With DFT-PBEsol, we obtain for 2H-AuAlO₂ (P6₃/mmc, #194) a computed electronic band gap of 0.6 eV. Calculations on ordered SrZr₀.₅Ti₀.₅O₃ (Amm2, #38) (at 6 GPa) with PW91 yield a computed electronic band gap of 2.6 eV. Calculations on rock-salt BaSe (-0.75% biaxial strain in the (001) plane) with HSE06@PBE yield a computed electronic band gap of 2.7 eV. Experiment gives unstrained BaSe (NaCl type, Fm-3m) a band gap of 3.42 eV (single crystal, 2 K, indirect, X conduction band to Γ valence band). With HSE06@PBE, we obtain for w-BN (P63mc) a computed electronic band gap of 6.6 eV. In experiments on BN (phase not stated), the band gap is 6.0 eV (indirect). With vdW-DF-cx, we obtain for BTiN₂Cl (I4̄m2, #119) (on the lattice of BZrN2Cl) a computed electronic band gap of 1.1 eV. With DFT-PBE, we obtain for Pb2AlTaO6 (P4/mmm) (-0.5% biaxial strain in the (001) plane) a computed electronic band gap of 1.6 eV. With DFT-PBEsol, we obtain for ZrTaTi2Si4 (Fmmm) a computed electronic band gap of 0.0 eV. Calculations on an ultrathin sheet of ordered WS₁.₅Se₀.₅ (+3% uniaxial strain along a shortest lattice vector, other dimensions held) with HSE06@PBE yield a computed electronic band gap of 2.3 eV. Calculations on HfZr3O8 (Cmmm) with HSE06@PBE yield a computed electronic band gap of 5.6 eV. With DFT-PBEsol, we obtain for Co₃Pt₂Pd₃ (P4mm, #99) (on the lattice of Co3Pt2Ni3) a computed electronic band gap of 0.0 eV. With SCAN, we obtain for KLaZr₂O₆ (P4/mmm, #123) a computed electronic band gap of 3.6 eV. With PBE0, we obtain for hexagonal Na₃Sb (P6₃/mmc, #194) a computed electronic band gap of 1.7 eV. Measurements on it find a band gap of 1.1 eV (hexagonal, Na3As type, n-type).